Calculated properties

r2SCAN+rVV10 gives wurtzite GaN with 16.7% Zn and 16.7% Sn on the cation sublattice (stress-free, one quasi-random Ga32Zn8Sn8N48 cell, lowest unconstrained path found for polarization reversal in 48 formula units) a transition-state volume per cation of 24.56 Å3, a c/a at the transition state of 1.644 and a computed bandgap (at the transition state) of 0.63 eV.

B2GP-PLYP-D3(BJ)//ωB97X-D3(BJ) gives the gas-phase dissociative electron attachment e⁻ + TeCl(OtBu) → TeCl + OtBu⁻ (remark: not checked against measurements) a thermochemical onset at 0 K of 0.56 eV.

HSE06 ΔSCF predicts that a Si atom (bonded to 1 H at 1.48 Å, 2 Si at 2.32 to 2.33 Å and 1 Ge at 2.38 Å; bonded to the added H; 1.6 Å into the Si0.75Ge0.25 from the Si0.75Ge0.25/SiO2 interface at the channel's upper face) at a Si vacancy with added 2 H (charge -1; spin moment 1 μB; 2.5 Å into the Si0.75Ge0.25 from the Si0.75Ge0.25/SiO2 interface at the channel's upper face) in a stack of Si₀.₇₅Ge₀.₂₅(001) channel strained to Si with HfO₂/SiO₂ as gate dielectric (remark: atoms' shifts narrowly missed their lab check; one small model of the interface; the alloy is an ordered stand-in; the mean of any spin-split line; the frozen core made Si's shifts 12% too large in test molecules) has a change in the same atom's Si 2p binding energy on introducing the defect of -0.34 eV.

HSE predicts that a complex of a nitrogen vacancy and a beryllium dopant on a boron site in c-boron nitride (charge -1, spin 1/2, about Cs symmetry, nucleus: B with 4 N at 1.54 to 1.57 Å, 2.48 Å from the atom with the most spin, mean of 2 alike) (remark: in a test radical the isotropic part was over 25% off the all-electron value) has an isotropic ¹¹B hyperfine coupling constant of 18.2 MHz and a dipolar hyperfine coupling T of ¹¹B (A∥ = a_iso + 2T) of 1.80 MHz.

PBEsol on rescaled r2SCAN geometries predicts that an unsupported nanowire of diameter 0.45 nm with its axis along [100], made of orthorhombic palladium monosilicide (Pnma, No. 62) (6 atoms per repeat, as Pd3Si3) (remark: not checked against measurements; partly reconstructed from the ideal cut) has an energy per atom relative to the bulk crystal at 0 K of 1.466 eV per atom and a surface excess energy based on nominal area at 0 K of 1.81 J/m^2.

RPBE predicts that Pd_6 cluster on the clean TaC(100) surface (lowest form found, unreacted with the surface) (remark: the same calculation in r2SCAN+rVV10 missed its lab check) has an energy gain per atom on clustering of isolated adatoms (positive if clustering is favourable) of 0.38 eV, a binding energy of one atom to the rest of the adsorbed cluster, relative to an isolated adatom (positive if bound) of 0.35 eV, an Eb/n relative to isolated gas-phase atoms (positive = bound) of 3.02 eV, a fragmentation energy, N → 4 + 2 atoms, both fragments adsorbed of 0.48 eV and a fragmentation energy, N → 3 + 3 atoms, both fragments adsorbed of 0.68 eV.

r2SCAN on r2SCAN+rVV10 geometries gives 2H-MoSe2 (P63/mmc) with Cl on 2.08% of the Se sites (6.7×10²⁰ cm⁻³) (bulk layered crystal, periodic array of neutral dopants, at the undoped r2SCAN+rVV10 lattice, site symmetry 3m, no spin-orbit coupling) (remark: not checked against measurements; another form is close in energy, and other methods may prefer it) a Fermi energy measured from the bottom of the conduction band for rigid filling of the undoped host bands with as many electrons of 0.132 eV and a density of states at EF with the host bands unperturbed and EF shifted to give the same electron concentration of 8.1e+21 per eV per cm³.

RPBE on rescaled rev-vdW-DF2 geometries gives subsurface N interstitial at the Sc-terminated ScSi(010) surface (axes c < a < b, 1.7 N atoms/nm², most stable site 2.15 to 4.3 Å deep) (remark: the same calculation in rev-vdW-DF2 missed its lab check on pure metals; run without spin, though it may be magnetic) an energy change on absorbing one nitrogen atom from NH₃ gas, leaving 3/2 H₂ in the gas phase (negative if energy is released) of 0.35 eV.

HSE06-D3(BJ)//r2SCAN+rVV10 gives the reaction O-H* + Ti(NMe2)4 → O-Ti(NMe2)3* + HNMe2 (first ligand exchange) on OH-functionalized Si(100)-(2×1) with one OH/H pair on each dimer, identically oriented throughout the row (1.18 nm² cell) (remark: its k-points omit Γ, so the gap may be too wide) a computed E_LUMO − E_HOMO of the thin slab before the step (surface states counted) of 1.99 eV, a highest occupied level of the slab relative to the vacuum level before the reaction of -5.25 eV, an energy of the slab's lowest unoccupied state relative to the vacuum level before reaction of -3.26 eV, a computed thin-slab Eg at the TS including surface states of 2.00 eV, a computed electronic gap of the thin slab model with its surface states following the reaction and release of any volatile product of 1.99 eV and a slab HOMO energy vs. vacuum after reaction (any gas-phase product removed) of -4.63 eV.

PBE0-D3(BJ)/SMD//B3LYP-D4 predicts that the aqueous cleavage of the Hf-O bond of Hf(OSiH3)2(OH)-OSiH3 (a cluster model of a silicate of Hf) by H3PO4 (3 further explicit waters, etchant at 1 mol/L, a path on which the metal first binds the new group) (remark: this method missed its lab check; the metal has fewer neighbors than in many solids, so may react far more easily than its film; the metal may hold too few waters; ωB97M-V's barriers on metals are below measured ones; forms with a further bridge, which can be much lower, were left out) has a ΔG‡ at 25 °C (maximum rise in G from the reactants or any prior minimum) of 61.4 kJ mol⁻¹ and a log10 of the pseudo-first-order Eyring rate constant per bond in s⁻¹ at 25 °C and 1 mol/L etchant of 2.0.

r²SCAN predicts that tungsten segregated at the Cu(111)∥Ru(0001) coincidence interface (one solute atom per 0.72 nm², matched at 13:12 surface cells, rotated by 16.1°, Ru strained by -2.7% and -2.7%) (remark: not checked against measurements; an idealized interface, with no sites tried inside the Ru; the conductor would break within itself first) has a free-surface segregation energy of a solute from a substitutional site in bulk Cu to the Cu fracture surface (negative if bound) of -0.20 eV.

optB88-vdW//rev-vdW-DF2 gives CH₃ adsorbed on the Ir (100) facet (remark: the same calculation in rev-vdW-DF2 missed its lab check on binding energies) a Gibbs adsorption energy within the harmonic approximation at 200 °C and 10 Pa of -1.02 eV, a Gibbs adsorption energy within the harmonic approximation at 300 °C and 10 Pa of -0.78 eV and a Gibbs adsorption energy within the harmonic approximation at 400 °C and 10 Pa of -0.53 eV.

ωB97M-V/C-PCM//B3LYP-D4 gives Ge–Ge oxidation by H₂SO₅(aq) in the GeH(GeH₃)(OH)-GeH₃ cluster model of Ge (3 further explicit waters, etchant at 1 mol/L, its parts already together, multistep oxidation) (remark: this method missed its lab check; no saddle was found, so a constrained structure stands in for it) a ΔG‡(TS1) vs. separated reactants (Ge–O formation, 25 °C) of 23.8 kJ mol⁻¹.

HSE06 ΔSCF on r2SCAN+rVV10 geometries gives a C atom (in C2H6Al; bonded to 3 H and Al; one of 2 alike) of reacted AlMe3 (split into C2H6AlCl (with Cl from the slab, with no bond to the surface) and CH3 (on Si)) on (101)-oriented α-cristobalite SiO₂ with 4.9 × 10¹⁴ surface Cl atoms/cm² (coverage 0.61 per nm²) (remark: not checked against measurements; other products may be lower) a C 1s CLS (reference: C bonded to 3 H and Al in TMAl gas) of -0.42 eV.

r2SCAN+rVV10 predicts that HfO₂ in the tetragonal P42/nmc structure with Mg replacing 6.25% of the cations, charge-balanced by vacancies on 3.12% of the O sites (clamped to the polar phase's (111) plane at -2% biaxial strain, in its own lowest orientation, one quasi-random Hf30Mg2O62 cell) (remark: this method missed its lab check; the tetragonal cell is distorted, and is tetragonal only on average) has a mean static k value at fixed strain of 31.7, a static relative permittivity perpendicular to the film plane, strain held fixed, 4-fold axis inclined about 55° to the normal of 32.5, a lowest principal static dielectric constant at constant strain of 17.3, an intermediate principal value of the clamped static dielectric tensor of 37.3 and a largest principal static εr at constant strain of 40.5.

LC-ωPBE-D3(BJ)/SMD//B3LYP-D4 predicts that the aqueous cleavage of the In-O bond of In(OH)2(H2O)-OSi(OH)3 (a cluster model of a silicate of In) by HF (3 further explicit waters, etchant at 1 mol/L, a path on which the metal first binds the new group) (remark: this method missed its lab check; includes the metal's uptake of water; the metal may hold too few waters; forms with a further bridge, which can be much lower, were left out) has a ΔG(separated reactants → reactant complex) at 25 °C of -49.5 kJ mol⁻¹.

r²SCAN predicts that Si dangling bond back-bonded to two Si and one O near the HfSiO₄/Si(001) interface (0.7 Å into the Si from interface 1, the upper (001) face of Si against HfSiO4, total charge 0, reaction: Si• + HF → Si-F + H) (remark: one path at one site in one model; the released atom ends up bonded, not free; only H's modes are counted, with one too many at the saddle; not checked against measurements) has a ZPE correction to the forward barrier (H) of -0.133 eV, a ΔE_ZPE‡ (forward, D) of -0.094 eV, a zero-point energy correction to the reverse barrier for hydrogen of -0.043 eV, a zero-point contribution to the barrier of the back reaction with deuterium of -0.030 eV, a reaction ZPE change, products minus reactants, with ¹H of -0.090 eV and a ΔZPE of reaction for D of -0.064 eV.

LDA gives Gd,Si-codoped polar orthorhombic (Pca2_1) Hf₀.₅Zr₀.₅O₂ with Gd on 6.25% and Si on 3.12% of the cation sites and compensating vacancies on 1.56% of the O sites (stress-free, one quasi-random Zr15Hf14Gd2SiO63 cell, single domain, axis 1 the long one and 3 along the polarization as counted from fluorite) (remark: not checked against measurements) a 33 component of the piezoelectric strain tensor d of -1.6 pm/V, a 31 component of the piezoelectric strain tensor d of 0.6 pm/V, a 32 component of the piezoelectric strain tensor d of -2.4 pm/V, a 15 component of the piezoelectric strain tensor d of 3.2 pm/V, a 24 component of the piezoelectric strain tensor d of 12.9 pm/V and a d33,f of a substrate-clamped film along the c axis of -2.24 pm/V.

PBEsol ΔSCF on r2SCAN+rVV10 geometries gives an O atom (bonded to C and Si, and to Cu of the surface; one of 2 alike) of intact adsorbed SiMe(OMe)3 on Cu(111) (clean surface) (coverage 1.14 per nm²) (remark: its lab check passed, but had no case like this; the hole is probably overscreened in this small cell) an O 1s core-level binding energy relative to EF (calibrated against one experimental peak) of 532.91 eV.

HISS gives a missing As atom with added H near the Al₂O₃-on-Ga-terminated-GaAs(001) interface (1.7 Å into the GaAs from interface 1, the upper cation-terminated (001) face of GaAs against Al2O3) (remark: one site in one model; one charge is only metastable; the glass itself may hold the carrier; the passivant doesn't stay bonded at the defect; includes a wider rearrangement of the stack; its depth differs with its charge; the same calculation in HSE06 missed its lab check) a 0/-1 CTL relative to the GaAs VBM of 2.50 eV.

HSE predicts that interstitial H near the SiO₂/(001) Si interface stretched biaxially by 1.5% (1.2 Å into the amorphous SiO2 from interface 1, bonded to 1 Si at charge +1, bonded to 1 H at charge -1, Fermi level at the VBM of Si, against H2 molecules) (remark: one site in one model; its rebonding leaves an atom further out short of a bond; the defect moves or rebonds away from this site; not converged with the cell's size; its depth differs with its charge; not checked against measurements) has a formation energy for a defect charge of -1 of 1.92 eV.

HSE06 ΔSCF on r2SCAN+rVV10 geometries gives a C atom (in C2H3O2, which has no bond to the surface; bonded to 3 H and C) of reacted acetic acid (split into C2H3O2 (with no bond to the surface) and H (on N)) on NH₂/NH₃-terminated GaN(0001) (3:1, one adsorbate on each top Ga atom) (coverage 0.95 per nm²) (remark: its lab check passed, but had no case like this; the slab has an unscreened polarization field; the slab's own field lowers the top's lines by roughly 0.2 eV against the substrate's; other products may be lower) a binding energy Eb of the carbon 1s level with respect to the vacuum level of the surface without adsorbates (calibrated to one measured line) of 288.91 eV.

r2SCAN + harmonic transition-state theory gives an O vacancy near the interface of amorphous HfO2 on amorphous SiO2 (model 2) (0.6 Å into the amorphous SiO2 from interface 1, total charge 0, reaction: the O vacancy + H2 → 2 H on its cations) (remark: one path at one site in one model; the bonds that change differ from those named; only H's modes are counted; no tunnelling; not checked against measurements) a forward kinetic isotope effect, kH/kD, at 125 °C of 1.4, a forward kinetic isotope effect, kH/kD, at 400 °C of 1.5, a H/D KIE for the reverse step at 125 °C of 1.9 and a H/D KIE for the reverse step at 400 °C of 1.5.

harmonic transition-state theory on r2SCAN+rVV10//rev-vdW-DF2 predicts that dissociation of adsorbed SiH₃Cl into SiH₃* and Cl* on Si-terminated Mo₃Si(110) bearing 3.7 PF₃ per nm² (1.35 nm² cell) (remark: the same calculation in rev-vdW-DF2 missed its lab check on clean surfaces' barriers; the layer rearranges into a higher form than its reference, and a lower one may exist) has a log₁₀ of the forward rate constant kf (s⁻¹) at 200 °C of 8.5, a log₁₀ of the forward rate constant kf (s⁻¹) at 300 °C of 9.2, a log₁₀ of the forward rate constant kf (s⁻¹) at 400 °C of 9.7, a log10 kb (s⁻¹ per site, unit coverages) at 300 °C of 8.8 and a log₁₀ of the reaction probability per gas-surface collision at 300 °C, without blocking by the layer of -0.1.